[r²SCAN+rVV10] initially bare (110)-oriented GaAs after a surface uptake of 6.7 × 10¹⁴ HCl/cm², 1.35 nm² surface cell (remark: a rebuilt layer, which a real surface needn't reach; from a provisional projection): mean pre-modification ICOHP of the unbroken back bonds to Ga for a lifted surface As atom that binds 2 added H = -5.55 eV, average ICOHP of the intact As–Ga back bonds after modification for a lifted surface As atom bonded to 2 added H = -4.79 eV